First-principles data

Within HSE06@PBE, a 2D sheet of platinum diselenide (PtSe2) (uniaxially strained in-plane by +1%, normal to a shortest lattice vector) is found to have an ionization energy of 6.0 eV.